HSE06 run on cubic Co1 Cr4 Li1 S8 (F-43m) finished: theoretical band gap = 0.0 eV
r2SCAN run on tetragonal Al2 Se1 Si1 (I-42d) finished: bulk modulus = 65 GPa